| Compound | Symmetry | Method | net magnetic moment μ [μB/atom] |
|---|---|---|---|
| LaFe4P12 | Im-3 | DFT (r2SCAN) | 0.00 |